Calculated properties

At the r²SCAN level, an O atom (bonded to 1 In and 2 Ga; 3.13 Å from the defect) at interstitial H (charge -1; as a hydroxyl; nearest metals Ga at 2.4 Å, In at 2.7 Å, Ga at 2.8 Å, Ga at 3.1 Å and Ga at 3.2 Å) in amorphous In-Ga oxide (In:Ga = 1:2) (remark: not checked against measurements; a learned potential made the glass; metals trap two of the electrons, and in HSE06 such forms are almost never as stable as charge +1; includes a lasting rearrangement of the glass; without the cell's charged background, about 0.2 eV higher per unit of positive charge; with the core hole its sign may differ) shows an initial-state O 1s binding-energy shift (relative to its element's mean in the defect-free film) of -0.19 eV and an initial-state O 1s binding-energy shift (relative to the same atom without the defect) of 0.23 eV. At the rev-vdW-DF2 level, the band of the Si-O stretch of O bonded to Hf and Si (mixed with the Hf-O stretch of O bonded to Hf and Si; O-C stretch of CH3 bonded to O; one mode per cell) at the reacting site before the step O-Hf(OMe)3* + H2O → O-Hf(OH)(OMe)2* + MeOH (earlier: Hf(OMe)4 monomer binds at O-H and loses OMe as MeOH) on α-cristobalite SiO2(101) with 4.9 single silanols per nm² (1.6 nm² cell) (remark: such values missed their lab check in r2SCAN+rVV10) shows a harmonic wavenumber of 1006 cm-1. According to DD-PBE0 on HSE06 geometries, a substitutional chromium impurity at the silicon site (Cr_{Si}) in Si₂N₂O (space group #36) (charge -1, spin 3/2, about C1 symmetry, nucleus: O with 1 Si at 1.59 Å and 1 Cr at 1.84 Å, 1.84 Å from the atom with the most spin) has an isotropic ¹⁷O hyperfine coupling a of -0.86 MHz, an axial ¹⁷O hyperfine coupling b (A∥ = a + 2b) of -2.75 MHz, a quadrupole coupling eQVzz/h of ¹⁷O of -3.00 MHz and a net spin on the atom (in its Voronoi cell) of 0.060 electrons. According to transition-state theory on HSE06-D3(BJ)//r²SCAN+rVV10, the etch step (*N)2(*NH)SiBr + H2O(g) → (*N)2(*NH)Si(OH) + HBr(g) (H2O replacing Br) on β-phase Si₃N₄ (0001) surface functionalized with NH₂ at 6.0 groups/nm² and NH at 6.0 groups/nm² (A_cell = 1.50 nm²) (remark: r2SCAN+rVV10 missed its lab check on barriers; the saddle may be that of another motion) has a log10 of the rate of crossing the barrier in s⁻¹ (from the gas at 1 Torr, per free site, 25 °C) of -16.0, a log10 of the rate of crossing the barrier in s⁻¹ (from the gas at 1 Torr, per free site, 250 °C) of -7.6, a log10 of the rate of crossing the barrier in s⁻¹ (from the gas at 1 Torr, per free site, 600 °C) of -3.0, a log10 of the rate constant of crossing the barrier in s⁻¹ (from the adsorbed state, 25 °C) of -12.4, a log10 of the rate constant of crossing the barrier in s⁻¹ (from the adsorbed state, 250 °C) of -1.0 and a log10 of the rate constant of crossing the barrier in s⁻¹ (from the adsorbed state, 600 °C) of 5.1. According to HSE, an O vacancy near the interface of orthorhombic HfO2(100) on amorphous Al2O3 (4.6 Å into the orthorhombic HfO2 from interface 2, at a site bonded to 3 Hf) (remark: one site in one model) has a net spin moment (charge state +2) of 0.00 μB and a shortest distance across the vacancy, Hf-Hf (charge state +2) of 3.82 Å. At the ωB97M-V/C-PCM//B3LYP-D4 level, the oxidation of the Si–Ge bond in SiGe (modeled as a Si(GeH₃)₃-GeH₃ cluster) by H₂O₂ together with F⁻ in aqueous solution (3 extra explicit H2O, preassociated etchant at 1 mol/L, multistep oxidation) (remark: this method missed its lab check; the change with temperature is unreliable; ωB97M-V's barriers for Ge and SiGe are far above those from measured etch rates) shows a log10 of the Eyring rate per bond in s⁻¹ (80 °C, 1 mol/L of preassociated etchant) of -3.8. At the r²SCAN level, an O atom (bonded to 1 In and 2 Ga; 3.14 Å from the defect) at an O vacancy holding one H (charge -1; as H on metal; the missing O was bonded to 1 In, 1 Ga and 1 Zn; nearest metals Zn at 1.9 Å, Ga at 1.9 Å, In at 2.2 Å, Ga at 3.2 Å and In at 3.7 Å) in amorphous indium gallium zinc oxide with an atomic ratio of In:Ga:Zn = 3:2:1 (remark: not checked against measurements; a learned potential made the glass; metals trap two of the electrons, and in HSE06 such forms are almost never as stable as charge +1; without the cell's charged background, about 0.2 eV higher per unit of positive charge; with the core hole its sign may differ) shows an initial-state O 1s binding-energy shift (relative to its element's mean in the defect-free film) of 0.26 eV and an initial-state O 1s binding-energy shift (relative to the same atom without the defect) of -0.03 eV. According to a mean-field microkinetic model on rev-vdW-DF2 (worse than guessing on published processes), Mo thermal ALD on Mo(111) with MoO₂Br₂ as the precursor and CH₃OH as the co-reactant (doses: 10 Pa for 2 s then 100 Pa for 10 s, with 5 s purges) (remark: this model missed its lab check; a real surface may go on oxidising; no growth of Mo, with solid MoO2 favoured; that may be false, as this functional puts deposition too far uphill) has a net Mo growth per cycle (100 °C) of 0.00 atoms/nm², a net Mo growth per cycle (200 °C) of 0.0073 atoms/nm² and a net Mo growth per cycle (400 °C) of 0.00 atoms/nm².